At the DFT (LDA) level, tetragonal chromous oxide (CrO) [P42/mmc] (-2.4% biaxial strain in the (001) plane) shows a net spin moment of 0.00 μ_B/atom. At the DFT (PBEsol) level, Ta5In3 [Cmmm] shows an average volume per atom of 18.6 Å³ per atom.